Compound; Space group; System; Functional; Remark; Result
OH-terminated amorphous SiO₂ (4.1 OH nm⁻²); -; "Si atom (in C2H8NSi; bonded to 2 H and N, and to O of the surface) of the adsorbed product of the step O-SiH(NMe2)2* → O-SiH2(NMe2)* + MeN=CH2 (earlier: SiH(NMe2)3 binds at O-H and loses NMe2 as HNMe2), coverage = 0.69/nm2"; HSE06 ΔSCF on r2SCAN+rVV10 geometries; "not checked against measurements; one small patch, and a learned potential made the glass; the surface is metastable, as it has a lower form; the product may have lower forms"; core-level Si 2p3/2 binding-energy shift (relative to Si bonded to H and 3 N in gaseous SiH(NMe2)3) 1.45 eV
non-crystalline InGaZnO₄; -; "O atom (bonded to 1 Ga and 2 Zn; to 1 In, 1 Ga and 2 Zn without the defect; 2.96 Å from the defect) at an O vacancy holding one H (charge -1; as H on metal; the missing O was bonded to 1 Ga and 2 Zn; nearest metals Ga at 1.7 Å, Zn at 1.9 Å, Zn at 2.1 Å, Ga at 3.2 Å and Ga at 3.6 Å)"; LAK on r2SCAN geometries; "such values missed their lab check; a learned potential made the glass; it may ionize in a larger cell; metals trap two of the electrons, and in HSE06 such forms are almost never as stable as charge +1"; nuclear quadrupole coupling constant C_Q of ¹⁷O 3.58 MHz
scission of a ring bond in cyclo[CCCHCHCHCH]*, yielding CCHCHCHCHC*, on Ru(101̄5); -; -; rev-vdW-DF2; this method missed its lab check; reaction barrier measured from the adsorbed reactant 0.61 eV
amorphous Al2O3 with 7.2 OH per nm²; -; inhibitor layer of pyrrole (bound by pyrrole + OH* → C4H4N* + H2O), 1.11 nm² cell; rev-vdW-DF2//r2SCAN+rVV10; "r2SCAN+rVV10 missed its lab check on layers' densities and losses; one patch of a glass that a learned potential made; sensitive to the site; the slab has a lower form; this layer may not form"; saturation coverage, until sites run out or further molecules gain over 0.6 eV less than the first 2.7 molecules per nm²
monoclinic hafnium oxide; P2₁/c, no. 14; interstitial W, defect charge -1, electron spin 1/2, point symmetry ~C1; DD-PBE0 on HSE06 geometries; -; "net spin magnetization summed over all Hf sites 0.04 electrons; net spin magnetization summed over all O sites 0.25 electrons; net spin magnetization summed over all W sites 0.71 electrons"